First-principles data

Sr2Fe2F10·H2O (space group Cmce) by r2SCAN+U shifted to the HSE06 gap => refractive index n (λ → ∞) 1.52, ε∞ 2.32, RI at 589 nm 1.54, long-wavelength refractive-index anisotropy 0.026, optical anisotropy Δn (589 nm) 0.028, νd 51
K5AmO5 (space group C2/m) by r2SCAN shifted to the HSE06 gap => refractive index n (λ → ∞) 1.78, ε∞ 3.17, RI at 589 nm 1.83, long-wavelength refractive-index anisotropy 0.056, optical anisotropy Δn (589 nm) 0.045, direct absorption onset at α = 1 μm⁻¹ 3.47 eV
Na2CaPbCl8 (sodium calcium lead chloride) (space group P2/m) by r2SCAN+rVV10 shifted to the HSE06 gap => refractive index n (λ → ∞) 1.86, ε∞ 3.44, RI at 589 nm 2.05, long-wavelength refractive-index anisotropy 0.001, optical anisotropy Δn (589 nm) 0.256, direct absorption onset at α = 1 μm⁻¹ 1.88 eV
RbNaPu2Cl8 (rubidium sodium plutonium chloride) (space group P2/m) by r2SCAN+rVV10 shifted to the HSE06 gap => refractive index n (λ → ∞) 1.65, ε∞ 2.72, RI at 589 nm 1.67, long-wavelength refractive-index anisotropy 0.072, optical anisotropy Δn (589 nm) 0.078, νd 49
BiScS3 (bismuth scandium sulfide) (space group R3c) by r2SCAN shifted to the HSE06 gap with spin–orbit coupling => refractive index n (λ → ∞) 3.07, ε∞ 9.43, RI at 589 nm 3.70, long-wavelength refractive-index anisotropy 0.127, optical anisotropy Δn (589 nm) 0.228, direct absorption onset at α = 1 μm⁻¹ 1.80 eV
CsHg2MnCl8 (cesium mercury manganese chloride) (space group P-1) by r2SCAN+U+rVV10 shifted to the HSE06 gap => refractive index n (λ → ∞) 1.90, ε∞ 3.62, RI at 589 nm 1.99, long-wavelength refractive-index anisotropy 0.291, optical anisotropy Δn (589 nm) 0.357, direct absorption onset at α = 1 μm⁻¹ 2.68 eV
GaMo3S6 (space group Imm2) by r2SCAN shifted to the HSE06 gap => refractive index n (λ → ∞) 3.31, ε∞ 11.0, RI at 589 nm 3.99, long-wavelength refractive-index anisotropy 0.033, optical anisotropy Δn (589 nm) 0.120, direct absorption onset at α = 1 μm⁻¹ 1.93 eV
Tl4Sb2S5 (space group Cm) by r2SCAN+rVV10 shifted to the HSE06 gap => refractive index n (λ → ∞) 2.96, ε∞ 8.73, RI at 589 nm 3.46, long-wavelength refractive-index anisotropy 0.128, optical anisotropy Δn (589 nm) 0.230, direct absorption onset at α = 1 μm⁻¹ 1.83 eV
Cl4K2Se (space group I4/mmm) by r2SCAN+rVV10 shifted to the HSE06 gap => refractive index n (λ → ∞) 1.87, ε∞ 3.50, RI at 589 nm 1.94, long-wavelength refractive-index anisotropy 0.420, optical anisotropy Δn (589 nm) 0.489, νd 18
Na2MgMn2O6 (space group C2/m) by r2SCAN+U shifted to the HSE06 gap => refractive index n (λ → ∞) 2.07, ε∞ 4.27, RI at 589 nm 2.15, long-wavelength refractive-index anisotropy 0.226, optical anisotropy Δn (589 nm) 0.265, νd 17
C8H20N22O6 (space group P-1) by r2SCAN+rVV10 shifted to the HSE06 gap => refractive index n (λ → ∞) 1.76, ε∞ 3.11, RI at 589 nm 1.81, long-wavelength refractive-index anisotropy 0.336, optical anisotropy Δn (589 nm) 0.392, νd 21
GeS4Sr3 (space group Pmm2) by r2SCAN+rVV10 shifted to the HSE06 gap => refractive index n (λ → ∞) 2.47, ε∞ 6.08, RI at 589 nm 2.62, long-wavelength refractive-index anisotropy 0.226, optical anisotropy Δn (589 nm) 0.592, direct absorption onset at α = 1 μm⁻¹ 1.86 eV
Sr3Ce2ThN6 (strontium cerium thorium nitride) (space group C2/m) by r2SCAN shifted to the HSE06 gap => refractive index n (λ → ∞) 2.68, ε∞ 7.18, RI at 589 nm 3.32, long-wavelength refractive-index anisotropy 0.221, optical anisotropy Δn (589 nm) 0.615, direct absorption onset at α = 1 μm⁻¹ 2.09 eV
As2Ga5PS3 (space group Pmm2) by r2SCAN shifted to the HSE06 gap => refractive index n (λ → ∞) 2.73, ε∞ 7.46, RI at 589 nm 3.01, long-wavelength refractive-index anisotropy 0.014, optical anisotropy Δn (589 nm) 0.072, direct absorption onset at α = 1 μm⁻¹ 2.36 eV
BrCl3H2Tm2 (space group P3m1) by r2SCAN+rVV10 shifted to the HSE06 gap => refractive index n (λ → ∞) 1.99, ε∞ 3.97, RI at 589 nm 2.04, long-wavelength refractive-index anisotropy 0.094, optical anisotropy Δn (589 nm) 0.107, νd 32
CoLi4O6Po (space group C2) by r2SCAN+U shifted to the HSE06 gap => refractive index n (λ → ∞) 2.05, ε∞ 4.20, RI at 589 nm 2.20, long-wavelength refractive-index anisotropy 0.095, optical anisotropy Δn (589 nm) 0.185, direct absorption onset at α = 1 μm⁻¹ 2.42 eV
LiNb3Rh4Bi4 intermetallic (space group I-42m) by r2SCAN shifted to the HSE06 gap => refractive index n (λ → ∞) 4.36, ε∞ 19.0, RI at 589 nm 6.53, long-wavelength refractive-index anisotropy 0.020, optical anisotropy Δn (589 nm) 0.411, direct absorption onset at α = 1 μm⁻¹ 1.54 eV
TiNbO4 (space group Cm) by r2SCAN+U shifted to the HSE06 gap => refractive index n (λ → ∞) 2.98, ε∞ 8.88, RI at 589 nm 2.31, long-wavelength refractive-index anisotropy 0.750, optical anisotropy Δn (589 nm) 0.603, direct absorption onset at α = 1 μm⁻¹ 0.88 eV
C6H16MgO8 (space group P21/c) by r2SCAN+rVV10 shifted to the HSE06 gap => refractive index n (λ → ∞) 1.53, ε∞ 2.33, RI at 589 nm 1.54, long-wavelength refractive-index anisotropy 0.030, optical anisotropy Δn (589 nm) 0.032, νd 68
C11H11N3O7 (space group P-1) by r2SCAN+rVV10 shifted to the HSE06 gap => refractive index n (λ → ∞) 1.69, ε∞ 2.86, RI at 589 nm 1.73, long-wavelength refractive-index anisotropy 0.340, optical anisotropy Δn (589 nm) 0.379, νd 27
CsLiScBr5 (cesium lithium scandium bromide) (space group C2/c) by r2SCAN+rVV10 shifted to the HSE06 gap => refractive index n (λ → ∞) 1.81, ε∞ 3.26, RI at 589 nm 1.85, long-wavelength refractive-index anisotropy 0.017, optical anisotropy Δn (589 nm) 0.017, νd 22
RbNaPuO3 (rubidium sodium plutonium oxide) (space group P21/m) by r2SCAN shifted to the HSE06 gap => refractive index n (λ → ∞) 1.83, ε∞ 3.35, RI at 589 nm 1.88, long-wavelength refractive-index anisotropy 0.177, optical anisotropy Δn (589 nm) 0.211, νd 22
RbSH·H2O (space group Cmc21) by r2SCAN+rVV10 shifted to the HSE06 gap => refractive index n (λ → ∞) 1.66, ε∞ 2.75, RI at 589 nm 1.69, long-wavelength refractive-index anisotropy 0.040, optical anisotropy Δn (589 nm) 0.044, νd 34
K3Ag3As2 (potassium silver arsenide) (space group R-3m) by r2SCAN+rVV10 shifted to the HSE06 gap => refractive index n (λ → ∞) 2.82, ε∞ 7.93, RI at 589 nm 3.53, long-wavelength refractive-index anisotropy 0.098, optical anisotropy Δn (589 nm) 0.411, direct absorption onset at α = 1 μm⁻¹ 1.65 eV